Calculated properties

We ran HSE06+D3(BJ)//r²SCAN+rVV10 on Bi_2 supported on Si(100)(2×1)-H, two H per dimer (one on each dimer atom) (most stable configuration found, no reaction with the surface) (remark: the same calculation in r2SCAN+rVV10 missed its lab check) and found that its binding energy per atom against free atoms (positive if bound) is 1.45 eV.